Within HSE06 ΔSCF on r2SCAN+rVV10 geometries, an O atom (in AlClHO; bonded to H and Al, and to Zn of the surface) of the adsorbed product of the step O-AlCl2* + H2O → O-AlCl(OH)* + HCl (earlier: AlCl3 monomer binds at O-H and loses Cl as HCl) on amorphous InGaZnO$_4$ surface at a coverage of 6.9 OH per nm² (coverage 0.86 per nm²) (remark: its lab check passed, but had no case like this; one small patch, and a learned potential made the glass; the surface is metastable, as it has a lower form; the product may have lower forms) is found to have an O 1s core-level binding energy (CLBE, from the surface's pre-adsorption vacuum level, aligned to one measured peak) of 536.65 eV and an O 1s BE shift from the substrate signal of 2.12 eV.

Within transition-state theory on rev-vdW-DF2//r2SCAN+rVV10, the reaction [C4H9S]* + RuCpEt(CO)2 → [C4H9S]Ru(C5H5)Et(CO)* + CO (RuCpEt(CO)2 = dicarbonyl(cyclopentadienyl)(ethyl)ruthenium) at a full inhibitor layer of butanethiol (bound by BuSH → C4H9S* + ½ H2; 5.7 per nm²), less one molecule per cell, on Ru (0001), bare (1.57 nm² cell, gas at 10 Pa) (remark: not checked against measurements; from a constrained structure, not a true saddle; with estimated vibrations) is found to have a common logarithm of the forward reaction rate coefficient (per second, from the adsorbed state) at 250 °C of -15.9.

Within r2SCAN, Sn on Si's site next to a vacancy of O in alpha-quartz SiO2 in P3221 (net spin 1 μB at charge -1 and 0 μB at charge -2) (remark: the same atoms are lower as another defect) is found to have a total mass-weighted distortion ΔQ (-1/-2) of 3.93 amu^½ Å and a maximum atomic displacement between charge states -1 and -2 of 0.38 Å.

The band of the bend of OH bonded to two Hf (the highest in wavenumber of 5 such; one mode per cell) at the reacting site after the step O-H* + HfCl4 → O-HfCl3* + HCl on HfO$_2$($\bar{1}$11) (monoclinic, hydroxylated, terminal OH 2.3/nm², bridging OH 2.3/nm²) (1.3 nm² cell) was studied in PBEsol (remark: not checked against measurements; the product may have lower forms), where its I$_{IR}$ per cell (E ⊥ surface) equals 0.4 km/mol.

Within r2SCAN+rVV10, the band of the Si-H stretch of SiH bonded to two Cl and Ge (one mode per cell) at the reacting site after the step SiH2Cl2(g) → SiHCl2* + H* (at the two atoms of one dimer (bare Ge and bare Ge)) on clean (2 × 1) Si(001) surface (2.4 nm² cell) (remark: the product may have lower forms) is found to have a band position (harmonic approximation) of 2207 cm-1, a ν$_{anh}$ (Morse estimate) of 2125 cm-1 and a harmonic frequency with H replaced by D of 1588 cm-1.